Simulation summary

amorphous In-Ga-Zn oxide (In:Ga:Zn = 3:1:1), O atom (bonded to 3 In and 1 Zn; 2.59 Å from the defect) at interstitial H (charge +1; as a hydroxyl; nearest metals In at 2.4 Å, Zn at 2.6 Å, In at 2.6 Å, In at 2.9 Å and Ga at 3.0 Å)
functional: DFT-r2SCAN
remark: not checked against measurements; a learned potential made the glass; without the cell's charged background, about 0.2 eV higher per unit of positive charge; with the core hole its sign may differ
initial-state O 1s binding-energy shift (relative to its element's mean in the defect-free film): -0.10 eV
initial-state O 1s binding-energy shift (relative to the same atom without the defect): 0.05 eV

Mo replacing Ru at the coincidence interface of RuAl(110) with O-terminated α-quartz SiO<sub>2</sub>(0001), solute coverage 1 atom per 1.26 nm², 10:6 coincidence cell, 0° rotation, SiO<sub>2</sub> strained 1.1% and -1%
functional: RPBE
remark: the same calculation in r2SCAN missed its lab check; an idealized interface, with no sites tried inside the SiO2; the partner has distorted; the host has moments that may be an artifact; the interface was relaxed in a higher electronic state; the conductor would break within itself first; the fracture surfaces are metastable; the bare oxygen-rich face may have a lower form
Rice-Wang change in the work of separation per solute atom (negative if embrittling) (solute on the RuAl fracture surface): 0.21 eV